Calculated properties

## gas-phase reaction [AlMe2(SMe)]2 → 2 AlMe2(SMe)
ωB97M-V//PBE0-D3(BJ) results
remark: not checked against measurements
Gibbs energy of reaction at 700 K and 1 bar: 24 kJ/mol